Calculated properties

amorphous InGaZnO4 with a low mass density of 5.24 g cm⁻³, O atom (neighbours In at 2.10 Å (which has 4 O), In at 2.11 Å (6 O), In at 2.15 Å (5 O); 3.28 Å from the defect) at an O vacancy (charge +1; the missing O was bonded to 1 In and 2 Zn; nearest metals Zn at 1.7 Å, In at 2.2 Å, Zn at 2.3 Å, Zn at 3.7 Å and In at 4.0 Å)
functional: HSE06 on r²SCAN geometries
remark: not checked against measurements; a learned potential made the glass; this form is never the stable one in HSE06
isotropic component of the ¹⁷O hyperfine tensor: -70.0 MHz
smallest-magnitude principal component of the oxygen-17 hyperfine interaction: -53.0 MHz
intermediate-magnitude principal component of the oxygen-17 hyperfine interaction: -53.0 MHz
principal ¹⁷O HFCC (largest in magnitude): -105 MHz

amorphous Ga2O3 (a-Ga2O3), O atom (neighbours Ga at 1.89 Å (which has 4 O), Ga at 1.95 Å (4 O), Ga at 1.99 Å (5 O); H at 1.54 Å; 1.54 Å from the defect) with the most spin in its sphere at interstitial H (charge 0; as H on metal; nearest metals Ga at 1.8 Å, Ga at 1.9 Å, Ga at 2.4 Å, Ga at 2.9 Å and Ga at 3.0 Å)
functional: r²SCAN
remark: a learned potential made the glass; the structure isn't a minimum in HSE06; this form is never the stable one in HSE06
isotropic component of the ¹⁷O hyperfine tensor: -168 MHz
smallest-magnitude principal component of the oxygen-17 hyperfine interaction: -126 MHz
intermediate-magnitude principal component of the oxygen-17 hyperfine interaction: -127 MHz
principal ¹⁷O HFCC (largest in magnitude): -251 MHz

a-InGaZnO (In:Ga:Zn = 1:3:2), O atom (neighbours Ga at 1.83 Å (which has 3 O), In at 2.07 Å (5 O), In at 2.28 Å (6 O); 3.05 Å from the defect) at an O vacancy (charge +1; the missing O was bonded to 1 In and 2 Ga; nearest metals Ga at 1.8 Å, Ga at 1.8 Å, In at 2.5 Å, Ga at 3.0 Å and Zn at 3.2 Å)
functional: HSE06 on r²SCAN geometries
remark: not checked against measurements; a learned potential made the glass; this form is never the stable one in HSE06
isotropic component of the ¹⁷O hyperfine tensor: -28.8 MHz
smallest-magnitude principal component of the oxygen-17 hyperfine interaction: -14.1 MHz
intermediate-magnitude principal component of the oxygen-17 hyperfine interaction: -14.8 MHz
principal ¹⁷O HFCC (largest in magnitude): -57.5 MHz

amorphous In-Ga-Zn oxide (In:Ga:Zn = 2:1:1), O atom (neighbours Ga at 1.90 Å (which has 4 O), Zn at 1.92 Å (4 O), In at 2.12 Å (5 O), In at 2.40 Å (6 O); 2.36 Å from the defect) at interstitial H (charge 0; as H on metal; nearest metals Zn at 1.7 Å, In at 2.5 Å, Ga at 2.6 Å, In at 2.7 Å and In at 2.7 Å)
functional: HSE06 on r²SCAN geometries
remark: a learned potential made the glass; this form is never the stable one in HSE06
isotropic component of the ¹⁷O hyperfine tensor: -43.1 MHz
smallest-magnitude principal component of the oxygen-17 hyperfine interaction: -24.8 MHz
intermediate-magnitude principal component of the oxygen-17 hyperfine interaction: -24.8 MHz
principal ¹⁷O HFCC (largest in magnitude): -79.6 MHz

a-InGaZnO (In:Ga:Zn = 3:1:1), O atom (neighbours Zn at 2.01 Å (which has 4 O), In at 2.15 Å (5 O), Zn at 2.22 Å (4 O), In at 2.22 Å (4 O); 3.47 Å from the defect) at an O vacancy (charge +1; the missing O was bonded to 4 In; nearest metals In at 2.1 Å, In at 2.2 Å, In at 2.5 Å, In at 2.6 Å and In at 3.6 Å)
functional: LAK on r²SCAN geometries
remark: not checked against measurements; a learned potential made the glass; the structure isn't a minimum in HSE06; this form is never the stable one in HSE06
isotropic component of the ¹⁷O hyperfine tensor: -82.0 MHz
smallest-magnitude principal component of the oxygen-17 hyperfine interaction: -65.0 MHz
intermediate-magnitude principal component of the oxygen-17 hyperfine interaction: -65.0 MHz
principal ¹⁷O HFCC (largest in magnitude): -115 MHz

a-InGaZnO (In:Ga:Zn = 4:2:3), O atom (neighbours Ga at 1.85 Å (which has 4 O), Zn at 1.99 Å (4 O), In at 2.20 Å (5 O), In at 2.54 Å (4 O); 3.18 Å from the defect) at an O vacancy (charge +1; the missing O was bonded to 2 In and 2 Zn; nearest metals In at 1.9 Å, Zn at 2.2 Å, In at 2.3 Å, Zn at 2.6 Å and In at 3.4 Å)
functional: LAK on r²SCAN geometries
remark: not checked against measurements; a learned potential made the glass; this form is never the stable one in HSE06
isotropic component of the ¹⁷O hyperfine tensor: -91.0 MHz
smallest-magnitude principal component of the oxygen-17 hyperfine interaction: -77.0 MHz
intermediate-magnitude principal component of the oxygen-17 hyperfine interaction: -77.0 MHz
principal ¹⁷O HFCC (largest in magnitude): -118 MHz

amorphous Ga-Zn oxide (Ga:Zn = 5:1), O atom (neighbours Ga at 1.82 Å (which has 4 O), Ga at 1.87 Å (4 O), Ga at 2.00 Å (4 O); 2.22 Å from the defect) at an O vacancy (charge +1; the missing O was bonded to 2 Ga and 1 Zn; nearest metals Ga at 1.8 Å, Ga at 2.1 Å, Zn at 2.4 Å, Ga at 2.8 Å and Ga at 3.2 Å)
functional: LAK on r²SCAN geometries
remark: not checked against measurements; a learned potential made the glass; this form is never the stable one in HSE06
isotropic component of the ¹⁷O hyperfine tensor: -105 MHz
smallest-magnitude principal component of the oxygen-17 hyperfine interaction: -93.0 MHz
intermediate-magnitude principal component of the oxygen-17 hyperfine interaction: -93.0 MHz
principal ¹⁷O HFCC (largest in magnitude): -127 MHz

amorphous gallium zinc oxide with an atomic Ga:Zn ratio of 1:5, O atom (neighbours Zn at 1.89 Å (which has 3 O), Ga at 1.89 Å (3 O), Zn at 2.08 Å (4 O), Zn at 2.10 Å (4 O); 2.57 Å from the defect) at an O vacancy (charge +1; the missing O was bonded to 1 Ga and 2 Zn; nearest metals Ga at 1.8 Å, Zn at 1.9 Å, Zn at 2.6 Å, Zn at 2.8 Å and Zn at 2.9 Å)
functional: HSE06 on r²SCAN geometries
remark: not checked against measurements; a learned potential made the glass; this form is never the stable one in HSE06
isotropic component of the ¹⁷O hyperfine tensor: -61.6 MHz
smallest-magnitude principal component of the oxygen-17 hyperfine interaction: -52.0 MHz
intermediate-magnitude principal component of the oxygen-17 hyperfine interaction: -52.8 MHz
principal ¹⁷O HFCC (largest in magnitude): -80.1 MHz

a-InGaZnO (In:Ga:Zn = 1:1:4), O atom (neighbours Ga at 1.82 Å (which has 3 O), Ga at 1.89 Å (4 O), Zn at 2.03 Å (5 O); 2.74 Å from the defect) at an O vacancy (charge +1; the missing O was bonded to 1 In, 1 Ga and 1 Zn; nearest metals Ga at 1.7 Å, In at 2.1 Å, Zn at 2.4 Å, In at 3.5 Å and In at 3.5 Å)
functional: HSE06 on r²SCAN geometries
remark: not checked against measurements; a learned potential made the glass; it may ionize in a larger cell; this form is never the stable one in HSE06
isotropic component of the ¹⁷O hyperfine tensor: -98.0 MHz
smallest-magnitude principal component of the oxygen-17 hyperfine interaction: -87.0 MHz
intermediate-magnitude principal component of the oxygen-17 hyperfine interaction: -88.0 MHz
principal ¹⁷O HFCC (largest in magnitude): -120 MHz

a-InGaZnO (In:Ga:Zn = 1:4:1), O atom (neighbours Ga at 1.92 Å (which has 5 O), Ga at 1.95 Å (3 O), In at 2.19 Å (5 O); 2.67 Å from the defect) at an O vacancy (charge +1; the missing O was bonded to 3 Ga; nearest metals Ga at 1.8 Å, Ga at 2.4 Å, Ga at 2.8 Å, Ga at 2.9 Å and Ga at 3.1 Å)
functional: LAK on r²SCAN geometries
remark: not checked against measurements; a learned potential made the glass; this form is never the stable one in HSE06
isotropic component of the ¹⁷O hyperfine tensor: -59.5 MHz
smallest-magnitude principal component of the oxygen-17 hyperfine interaction: -48.9 MHz
intermediate-magnitude principal component of the oxygen-17 hyperfine interaction: -49.2 MHz
principal ¹⁷O HFCC (largest in magnitude): -80.3 MHz

amorphous indium zinc oxide with an atomic In:Zn ratio of 1:3, O atom (neighbours Zn at 1.98 Å (which has 3 O), Zn at 1.99 Å (5 O), Zn at 2.00 Å (5 O), Zn at 2.01 Å (4 O); 2.72 Å from the defect) at an O vacancy holding two H (charge +1; as two H on metals; the missing O was bonded to 1 In and 3 Zn; nearest metals Zn at 1.9 Å, Zn at 2.1 Å, Zn at 2.2 Å, In at 2.4 Å and Zn at 3.0 Å)
functional: LAK on r²SCAN geometries
remark: a learned potential made the glass; the structure isn't a minimum in HSE06; this form is never the stable one in HSE06
isotropic component of the ¹⁷O hyperfine tensor: -13.0 MHz
smallest-magnitude principal component of the oxygen-17 hyperfine interaction: -1.7 MHz
intermediate-magnitude principal component of the oxygen-17 hyperfine interaction: -1.9 MHz
principal ¹⁷O HFCC (largest in magnitude): -35.4 MHz

amorphous Ga-Zn oxide (Ga:Zn = 1:1), O atom (neighbours Ga at 1.86 Å (which has 4 O), Ga at 1.88 Å (3 O), Zn at 1.96 Å (4 O); 3.07 Å from the defect) at an O vacancy (charge +1; the missing O was bonded to 2 Ga and 1 Zn; nearest metals Ga at 1.8 Å, Zn at 2.5 Å, Ga at 2.7 Å, Zn at 3.6 Å and Ga at 3.7 Å)
functional: LAK on r²SCAN geometries
remark: not checked against measurements; a learned potential made the glass; this form is never the stable one in HSE06
isotropic component of the ¹⁷O hyperfine tensor: -71.5 MHz
smallest-magnitude principal component of the oxygen-17 hyperfine interaction: -60.5 MHz
intermediate-magnitude principal component of the oxygen-17 hyperfine interaction: -60.6 MHz
principal ¹⁷O HFCC (largest in magnitude): -93.5 MHz